DFT results

[BEEF-vdW] Pd2Au [I4/mmm], Zr substituting for Au, 1 in 9 (remark: doubtful: it includes the strain energy of another functional's geometry): ΔE_sub = -3.43 eV
[r²SCAN+rVV10] TiMo2TaS8 [P-6m2], substitutional antimony on the molybdenum site, 1 in 6: ΔE_sub = 4.84 eV